{"compound": "amorphous InGaZnO4", "system": "O atom (bonded to 2 In, 1 Ga and 1 Zn; 2.94 Å from the defect) at an O vacancy holding one H (charge +1; as H on metal; the missing O was bonded to 1 In and 2 Ga; nearest metals Ga at 1.9 Å, Ga at 2.1 Å, In at 2.3 Å, Zn at 2.8 Å and Zn at 3.1 Å)", "method": "r²SCAN", "remark": "such values missed their lab check; a learned potential made the glass; includes a lasting rearrangement of the glass", "quadrupole coupling C_Q of ¹⁷O [MHz]": -1.80, "field-gradient asymmetry η": 0.59}
{"compound": "amorphous mixed oxide of indium, gallium and zinc in the atomic proportions 4:2:3", "system": "In atom (neighbours O at 2.08, 2.11, 2.12, 2.19 and 2.19 Å; nearest metal Ga at 2.97 Å; 2.96 Å from the defect) at an O vacancy (charge +1; the missing O was bonded to 1 In and 2 Ga; nearest metals Ga at 1.8 Å, In at 1.9 Å, Ga at 2.9 Å, In at 3.0 Å and Zn at 3.3 Å)", "method": "HSE06 on r2SCAN geometries", "remark": "not checked against measurements; a learned potential made the glass; this method's Ga and In couplings were 30 to 70% too small in two measured radicals; the isotropic part lacks core polarization; this form is never the stable one in HSE06", "isotropic ¹¹⁵In hyperfine coupling [MHz]": -41.2, "principal ¹¹⁵In hyperfine value (smallest in size) [MHz]": -40.2, "principal ¹¹⁵In hyperfine value (middle in size) [MHz]": -40.8, "principal ¹¹⁵In hyperfine value (largest in size) [MHz]": -42.7}
{"compound": "gas-phase dissociative electron attachment e⁻ + SiCpF → SiCp + F⁻", "method": "CCSD(T)//ωB97X-D3(BJ)", "remark": "not checked against measurements", "thermochemical threshold energy at 0 K [eV]": 2.97}
{"compound": "AlN(0001) with 0.75 ML NH₂ + 0.25 ML NH₃ on the surface Al atoms", "system": "reaction Ru(C6H6)(chd) → Ru(C6H6)* + chd (Ru(C6H6)(chd) = (benzene)(1,3-cyclohexadiene)ruthenium), simulation cell cross-section 1.00 nm²", "method": "HSE06-D3(BJ)//r2SCAN+rVV10", "remark": "r2SCAN+rVV10 missed its lab check on barriers; a lower path may exist; a spin crossing wasn't calculated; the path was followed in a higher electronic state; the polar slab has an unscreened field", "activation barrier (from the adsorbed state) [eV]": 2.61, "transition-state energy (relative to the separated reactants) [eV]": 1.94}